Calculations on MnCl3 [P3212] with rVV10 (remark: not the ground state) yield an atomic volume of 23.2 A^3/atom.